According to HSEsol, V₂Pd (Fmmm) has a density of states within about 0.4 eV of the Fermi level of 1.028 states/eV per atom. According to BEEF-vdW, a neutral W-on-Pt antisite (site 2 of 5) in WPt14Pd (P4/mmm) (32-atom cell) has a density of states within about 0.4 eV of the Fermi level of 1.194 states/eV per atom. According to TM, TiNb2Mo6 (P-31m) has a density of states within about 0.4 eV of the Fermi level of 0.719 states/eV per atom. According to HSE, a neutral Mo vacancy (VMo) (next to 4 Mo and 4 Ta) in Ta₅Mo₃ (Pmm2) (simulation box of 32 atoms) has a density of states within about 0.4 eV of the Fermi level of 0.731 states/eV per atom. At the SG4 level, MgNi₄Zn (F4̄3m) shows a density of states within about 0.4 eV of the Fermi level of 0.948 states/eV per atom. According to r2SCAN+SOC, NiAs-type NbS (P63/mmc) has a density of states within about 0.4 eV of the Fermi level of 0.607 states/eV per atom. At the r²SCAN level, Zr₆Co₃RuSn₆ (P6̄) shows a density of states within about 0.4 eV of the Fermi level of 0.588 states/eV per atom and an energy of mixing from Zr3Co2Sn3 and Zr3Ru2Sn3 in the P-62m structure of 3.863 meV/atom. At the r2SCAN+rVV10 level, a Ni dopant on a Cu site (NiCu) in AgCu₄Bi (F4̄3m) (1-in-16 replacement) shows a density of states within about 0.4 eV of the Fermi level of 0.320 states/eV per atom. At the r2SCAN+SOC level, Au₂Cu₈Ge (C2/m) shows a density of states within about 0.4 eV of the Fermi level of 0.307 states/eV per atom. At the r2SCAN-L level, Hf8CN7 (P2/m) shows a density of states within about 0.4 eV of the Fermi level of 0.226 states/eV per atom. At the LDA level, LiAgCu₄Ga₂S₈ (Amm2) shows a density of states within about 0.4 eV of the Fermi level of 0.616 states/eV per atom. At the HSEsol level, the neutral As self-interstitial (Asᵢ) in Ti₃C₂As (P6₃/mmc) (simulation box of 48 atoms) shows a density of states within about 0.4 eV of the Fermi level of 0.287 states/eV per atom. According to HSE12s, a neutral Ni-on-Mg antisite (14-fold site) in Mg3Ni2In2 (R-3m) (28-atom cell) has a density of states within about 0.4 eV of the Fermi level of 0.274 states/eV per atom. According to LDA (VWN), Ti3Rh6Sn2Ge (Immm) has a density of states within about 0.4 eV of the Fermi level of 0.561 states/eV per atom. At the r2SCAN+SOC level, a neutral Nb vacancy in Ti2NbPd (P4/mmm) (32-atom cell) shows a density of states within about 0.4 eV of the Fermi level of 1.040 states/eV per atom. At the r2SCAN+D3(BJ)-ATM+SOC level, In substituting for Zn (next to 4 Hf, 4 Y and 3 Zn) in Y2Hf3Zn2 (R3m) (1 in 8) shows a density of states within about 0.4 eV of the Fermi level of 0.673 states/eV per atom. According to LDA, neutral Hf on the Ir site (HfIr) in Sc₂HfIr₂ (P3̄m1) (simulation box of 45 atoms) has a density of states within about 0.4 eV of the Fermi level of 0.669 states/eV per atom. At the r2SCAN+D3(BJ)-ATM+SOC level, a Cd dopant on a Pd site (CdPd) (site 4 of 4) in Pt₂Pd₉Cu (P4/mmm) (dopant: Cd, 11.1%) shows a density of states within about 0.4 eV of the Fermi level of 1.117 states/eV per atom. According to GGA-PBEsol, Ti₂Nb₂GaC₃ (P6₃/mmc) has a density of states within about 0.4 eV of the Fermi level of 0.449 states/eV per atom, a shear modulus (Hill average) of 144.2 GPa, a Young's modulus (Hill average) of 350.5 GPa, an elastic constant C11 of 418.9 GPa, an elastic constant C12 of 103.4 GPa and an elastic constant C13 of 121.5 GPa. According to HSE, neutral Ge on the Ca site (GeCa) (8-fold site) in Ca₄Ag₃Ge (R3̄m) (simulation box of 32 atoms) has a density of states within about 0.4 eV of the Fermi level of 0.322 states/eV per atom. At the SCAN+rVV10 level, a Sb dopant on a Fe site (SbFe) (15-fold site) in xifengite (Fe₅Si₃) (1-in-20 replacement) shows a density of states within about 0.4 eV of the Fermi level of 0.591 states/eV per atom, a spin polarisation near the Fermi level of -47.62 % and a largest spin moment on one atom of 2.305 μB. According to HSE, Ta₂W₃C₅ (Cm) has a density of states within about 0.4 eV of the Fermi level of 0.401 states/eV per atom. According to r²SCAN, Nb6AlSi2C3 (Cmcm) (remark: doubtful: the average over energy may be far from the value at the Fermi level itself, and can even change the other way) has a density of states within about 0.4 eV of the Fermi level of 0.377 states/eV per atom. At the BEEF-vdW level, Hf₃VC₄ (Pm3̄m) shows a density of states within about 0.4 eV of the Fermi level of 0.367 states/eV per atom. At the GGA-PBEsol level, Ga₅N₂As₃ (C2) (remark: doubtful: the average over energy may be far from the value at the Fermi level itself, and can even change the other way) shows a density of states within about 0.4 eV of the Fermi level of 0.040 states/eV per atom. According to GGA-PBEsol, Y₂Mo₂O₇ pyrochlore has a density of states within about 0.4 eV of the Fermi level of 0.310 states/eV per atom, a spin polarisation near the Fermi level of 82.56 % and a largest spin moment on one atom of 1.071 μB. At the GGA-PBEsol level, Hf₃UN₄ (Pm3̄m) shows a density of states within about 0.4 eV of the Fermi level of 0.543 states/eV per atom, a shear modulus (Hill average) of 167.9 GPa, a Young's modulus (Hill average) of 418.9 GPa, a highest zone-centre vibration of the computed cell of 509.1 cm⁻¹, an energy of mixing from UN and HfN in the Fm-3m structure of -15.07 meV/atom and a Poisson's ratio (Hill average) of 0.247. At the r2SCAN+SOC level, a Ta dopant on a Ti site (TaTi) (site 1 of 3) in Ti₁₀Ga₆C (P3̄1m) (dopant: Ta, 3.33%) shows a density of states within about 0.4 eV of the Fermi level of 0.822 states/eV per atom. According to r2SCAN+rVV10, a neutral Cu vacancy (site 5 of 5) in Cu14ZnIn (P4/mmm) (32-atom cell) has a density of states within about 0.4 eV of the Fermi level of 0.288 states/eV per atom. According to r²SCAN, a neutral Ti vacancy in TiClI2 (Ama2) (32-atom cell) (remark: doubtful: the average over energy may be far from the value at the Fermi level itself, and can even change the other way) has a density of states within about 0.4 eV of the Fermi level of 0.341 states/eV per atom and a spin polarisation near the Fermi level of 59.17 %. At the r²SCAN level, a P dopant on a Bi site (PBi) in InBi (P4/nmm) (1-in-16 replacement) (remark: doubtful: it relaxed to a cell whose proportions differ from the given one's by over 8%) shows a density of states within about 0.4 eV of the Fermi level of 0.298 states/eV per atom. According to GGA-PBEsol, a Ga dopant on an Al site (GaAl) in La₄AgZn₂Al (R3̄m) (1-in-4 replacement) has a density of states within about 0.4 eV of the Fermi level of 0.929 states/eV per atom.